DFT results

* amorphous InGaZnO4, O atom (bonded to 2 In, 1 Ga and 1 Zn at 1.85 to 2.43 Å), defect-free, quenched sample 6: r2SCAN with semicore states (remark: such values missed their lab check; a learned potential made the glass) C_Q(¹⁷O) 2.79 MHz